- amorphous SiO2 capped with amorphous HfO2, Hf atom (bonded to 6 O at 2.00 to 2.32 Å; 0.0 Å from the defect's centre; 2.0 Å into the amorphous HfO2 from the interface) at a regular Hf atom (as a self-trapping site) (charge -2; 2.0 Å into the amorphous HfO2 from the interface) in a stack: HSE06 (remark: one small model of the interface; includes a wider rearrangement of the stack) IAO-derived net atomic charge q(Hf) in the ground state 1.25 e
- HfO2 on Ga-terminated GaAs(001), Hf atom (bonded to 7 O at 2.02 to 2.47 Å; 6.1 Å into the amorphous HfO2 from the interface) in a stack: HSE06 (remark: one small model of the interface) IAO-derived net atomic charge q(Hf) in the ground state 1.58 e
- amorphous In2O3 capped with amorphous HfO2, Hf atom (bonded to 8 O at 2.10 to 2.35 Å; 4.4 Å into the amorphous HfO2 from the interface) in a stack: HSE06 (remark: one small model of the interface) IAO-derived net atomic charge q(Hf) in the ground state 1.55 e
- orthorhombic Hf0.5Zr0.5O2(100) on amorphous SiO2, Hf atom (bonded to 6 O at 2.10 to 2.34 Å and 1 Si at 2.83 Å; 1.9 Å from the defect's centre; 1.3 Å into the orthorhombic Hf0.5Zr0.5O2 from the interface) at an O vacancy (charge -1; spin moment 1 μB; 0.3 Å into the orthorhombic Hf0.5Zr0.5O2 from the interface) in a stack: HSE06 (remark: one small model of the interface; the alloy is an ordered stand-in) IAO-derived net atomic charge q(Hf) in the ground state 1.26 e
- amorphous InGa3Zn2O8 capped with amorphous HfO2, Hf atom (bonded to 7 O at 2.08 to 2.29 Å; 4.8 Å into the amorphous HfO2 from the interface) in a stack: HSE06 (remark: one small model of the interface) IAO-derived net atomic charge q(Hf) in the ground state 1.56 e
- monolayer MoS2 capped with amorphous HfO2, Hf atom (bonded to 6 O at 1.96 to 2.34 Å; 2.2 Å into the amorphous HfO2 from the interface) in a stack: HSE06 on HSE06+D3(BJ) geometries (remark: one small model of the interface) IAO-derived net atomic charge q(Hf) in the ground state 1.56 e
- HfO2 layer on the (001) surface of silicon, Hf atom (bonded to 5 O at 1.99 to 2.22 Å; 2.0 Å from the defect's centre; 2.6 Å into the amorphous HfO2 from the interface) at an O vacancy (charge +1; spin moment 1 μB; 0.9 Å into the amorphous HfO2 from the interface) in a stack: HSE06 (remark: one small model of the interface) IAO-derived net atomic charge q(Hf) in the ground state 1.55 e
- HfSiO4 layer on the (001) surface of silicon, Hf atom (bonded to 7 O at 1.98 to 2.32 Å; 7.1 Å into the amorphous HfSiO4 from the interface) in a stack: HSE06 (remark: one small model of the interface) IAO-derived net atomic charge q(Hf) in the ground state 1.66 e